DFT results

orthorhombic CNNb2(100) surface (Imm2, orthorhombic), film thickness 4.5 Å / PBEsol / density of electronic states g(E) within roughly 0.2 eV on either side of the Fermi level: 0.713 states/eV per atom
Fe3Si (Fm-3m), Ir substituting for Fe (next to 8 Fe), 1 in 24 / HSE06 (remark: doubtful: the cell isn't fully relaxed) / density of electronic states g(E) within roughly 0.4 eV on either side of the Fermi level: 0.375 states/eV per atom / degree of spin polarisation around E_F: -47.73 % / net spin magnetisation per cell: 61.78 Bohr magnetons / maximum atom-resolved spin moment: 3.087 Bohr magnetons